Computed values

crystal; case; theory; remark; length of the newly formed F-Ti bond in the product [Å]; length of the newly formed Nb-O bond in the product [Å]
adsorbate-free rutile-type TiO2(110); ligand transfer O* + NbF5 → O-NbF4* + F*, which hands F to a top Ti atom (originally bonded to 5 O), cell area 1.15 nm²; r2SCAN+rVV10; sensitive to the slab's thickness; 1.76; 1.94